{"compound": "hexagonal GaN (P63mc) in which Zr substitutes for 1.39% of the Ga (dopant concentration 6.1×10²⁰ cm⁻³)", "system": "periodic charge-neutral doping, pristine r2SCAN lattice constants, SOC not included", "method": "r²SCAN", "remark": "not checked against measurements", "average energy of the resonant Zr d level in the conduction band (VBM = 0) [eV]": 4.17, "bottom of the Zr d level in the conduction band, measured from the valence band maximum [eV]": 3.90, "upper edge of the zirconium d resonance in the conduction band with respect to the valence-band maximum [eV]": 4.77, "occupancy of the Zr d level in the conduction band [%]": 0.0, "weight on the Zr site of the Zr d level in the CB [%]": 52}
{"compound": "Zn2SnO4 (P4122) doped with 3.1×10^21 cm^-3 Zr on Zn sites (12.5% substitution)", "system": "neutral impurity under periodic boundary conditions, site surrounded by 4 O, site-symmetry group 1, cell held at the undoped r2SCAN lattice, without spin-orbit coupling", "method": "TASK on r²SCAN geometries", "remark": "not checked against measurements; the host is distorted throughout the cell; another form is close in energy, and other methods may prefer it", "average energy of the resonant Zr d level in the conduction band (VBM = 0) [eV]": 6.32, "bottom of the Zr d level in the conduction band, measured from the valence band maximum [eV]": 4.71, "upper edge of the zirconium d resonance in the conduction band with respect to the valence-band maximum [eV]": 9.03, "occupancy of the Zr d level in the conduction band [%]": 0.0, "weight on the Zr site of the Zr d level in the CB [%]": 47}